on Pt(111), the step Pt(CH3C(O)CHC(CH2)O)(a) → Pt(a) + CH3C(O)CHC(CH2)O(a) by r2SCAN+rVV10//rev-vdW-DF2 (remark: this method puts whole depositions too far uphill) → reaction energy E_rxn, non-interacting separate adsorbates 0.46 eV
chlorinated monoclinic HfO2(-111), with 2.3 terminal Cl and 6.9 bridging Cl per nm², one impact of a neutral 25 eV Ar atom, incident along the normal, aimed at a point 0.1 Å from the highest atom, which is Cl, on a line that passes 0.07 Å from Cl 2.1 Å above the top and 0.70 Å from Hf 0.2 Å below the top, slab at 0 K, at the moment of the greatest force on the projectile by r2SCAN+rVV10 on r2SCAN geometries (remark: not checked against measurements; one trajectory, not a mean) → PE vs. resting slab + distant projectile 12.69 eV